First-principles data

Calculations on thermal ALD of Ru on Ru(0001) from Ru(MeCp)2, then N2O (doses: 10 Pa for 2 s then 100 Pa for 10 s, with 5 s purges) with a mean-field microkinetic model on optB88-vdW//rev-vdW-DF2 (worse than guessing on published processes) (remark: this model missed its lab check; the model has no sink for the precursor's carbon, so any that stays limits growth) yield a minimum temperature of the ALD window, scanned from 50 to 400 °C of 325 °C.
With a mean-field microkinetic model on RPBE//rev-vdW-DF2 (worse than guessing on published processes), we obtain for thermally activated rhodium ALD on (211)-oriented Rh with (η5-C5H5)Rh(η2-C2H4)2, O3 and H2 pulsed in that order (doses: 10 Pa for 2 s then 100 Pa for 10 s then 100 Pa for 10 s, with 5 s purges) (remark: this model missed its lab check; every site acts as a step edge in the model; the precursor already loosens a ligand as it lands; the model has no sink for the precursor's carbon, so any that stays limits growth; saturation is unsure, as dense layers rebuild the surface; the window has gaps) a minimum temperature of the ALD window, scanned from 50 to 400 °C of 50 °C.